PBE+D3(BJ) predicts that a sheet of Al4TeSe2S (remark: doubtful) has an ionization energy of 5.5 eV.
GGA-PBEsol gives a free-standing 2D crystal of BiInSe3 (in-plane uniaxial ε = +2.4%, ⊥ shortest lattice translation) an ionization energy of 5.7 eV.
GGA-PBEsol gives a sheet of Ti3S5Se (on the lattice of Hf3S5Se) (remark: doubtful) an ionization energy of 5.9 eV.
GGA-PBEsol gives a sheet of ScSbSe2Te (remark: doubtful) an ionization energy of 5.2 eV.
GGA-PBEsol predicts that a free-standing 2D crystal of InSb3Te6 (remark: doubtful) has an ionization energy of 5.1 eV.
GGA-PBE gives a sheet of SnGeSeTe (-0.8% uniaxial strain in its plane, at right angles to a shortest lattice vector) (remark: doubtful) an ionization energy of 3.9 eV.
HSE06@PBE gives a free-standing 2D crystal of GeBiSbS4 (biaxial in-plane strain ε = +1%) (remark: doubtful) an ionization energy of 6.0 eV.
HSE06@PBE predicts that a free-standing 2D crystal of Ga6Te3SeS2 (remark: doubtful) has an ionization energy of 5.8 eV.
GGA-PBEsol gives a free-standing 2D crystal of ordered W0.5Mo0.5Te2 an ionization energy of 4.8 eV.
GGA-PBE predicts that a free-standing 2D crystal of InGaSe3 (remark: doubtful) has an ionization energy of 6.2 eV.
HSE06@PBE gives a free-standing 2D crystal of SnPtS4 (biaxial in-plane strain ε = +2.4%) an ionization energy of 6.8 eV.
GGA-PBEsol predicts that a sheet of Ti2N2FBr (+1% biaxial strain in its plane) (remark: doubtful) has an ionization energy of 6.6 eV.
r²SCAN+SOC gives a sheet of WMoSe3Te (remark: doubtful) an ionization energy of 5.3 eV.
PBE+D3(BJ) predicts that a free-standing 2D crystal of InSbTe3 (biaxial in-plane strain ε = +3.2%) (remark: doubtful) has an ionization energy of 5.4 eV.
DFT-LDA predicts that a free-standing 2D crystal of ZnCl2 has an ionization energy of 7.8 eV.
GGA-PBEsol gives a free-standing 2D crystal of Y2OSe2 an ionization energy of 4.7 eV.